Computed values

Ag8 Ga7 O16 Ti1 (R-3m) | HSE06 hybrid DFT | max. atomic moment: 0.70 μB | magnetic polarization J: 0.03 T
Fe2 O9 Sr3 Te1 (C2/m) | r2SCAN meta-GGA | max. atomic moment: 3.70 μB | magnetic polarization J: 0.00 T | energy gain of the FM state over the most stable alternative spin configuration: -317 meV per magnetic atom
Y2Ni5Si3 (Ibam) | r2SCAN meta-GGA (remark: the magnetic order is undecided) | max. atomic moment: 0.17 μB | magnetic polarization J: 0.00 T | magnitude of the spin polarization at the Fermi level: 0.00 % | energy gain of the FM state over the most stable alternative spin configuration: -1 meV per magnetic atom
Gd1 I6 K2 Tl1 (P21/c) | r2SCAN meta-GGA (remark: the magnetic order is undecided) | max. atomic moment: 7.01 μB | magnetic polarization J: 0.18 T | energy gain of the FM state over the most stable alternative spin configuration: 0.0 meV per magnetic atom
As24 N8 Nb1 Sn16 Zn15 (P1) | r2SCAN meta-GGA | max. atomic moment: 0.71 μB | magnetic polarization J: 0.00 T | magnitude of the spin polarization at the Fermi level: 0.00 % | energy gain of the FM state over the most stable alternative spin configuration: -5 meV per magnetic atom
RbCrF4 (P4/mbm) | r2SCAN+U | max. atomic moment: 2.37 μB | magnetic polarization J: 0.00 T | energy gain of the FM state over the most stable alternative spin configuration: -10 meV per magnetic atom
In1 Mn2 Pd4 Sn1 (R-3m) | r2SCAN meta-GGA | max. atomic moment: 4.21 μB | magnetic polarization J: 0.79 T | magnitude of the spin polarization at the Fermi level: 8 % | energy gain of the FM state over the most stable alternative spin configuration: 16 meV per magnetic atom
B2 MnZn | r2SCAN meta-GGA | max. atomic moment: 3.83 μB | magnetic polarization J: 0.00 T | magnitude of the spin polarization at the Fermi level: 0.00 % | energy gain of the FM state over the most stable alternative spin configuration: -25 meV per magnetic atom; vs experimental value: Mn0.50Zn0.50 (alloy, β1, CsCl type, Pm-3m): ordered moment 3.4 μB (for Mn, canted, total Mn moment, neutron diffraction)
Ti3V5O16 (Cm) | r2SCAN+U | max. atomic moment: 0.85 μB | magnetic polarization J: 0.22 T | energy gain of the FM state over the most stable alternative spin configuration: 3 meV per magnetic atom
B2 Co9 Ge4 (I-42m) | r2SCAN meta-GGA | max. atomic moment: 0.94 μB | magnetic polarization J: 0.50 T | magnitude of the spin polarization at the Fermi level: 14 % | energy gain of the FM state over the most stable alternative spin configuration: 20 meV per magnetic atom
Mn7 Ti5 (P-3m1) | r2SCAN meta-GGA | max. atomic moment: 2.64 μB | magnetic polarization J: 0.51 T | magnitude of the spin polarization at the Fermi level: 6 %
Fe1 In17 Mo3 O36 (P1) | r2SCAN meta-GGA (remark: the magnetic order is undecided) | max. atomic moment: 3.80 μB | magnetic polarization J: 0.08 T | energy gain of the FM state over the most stable alternative spin configuration: 0.0 meV per magnetic atom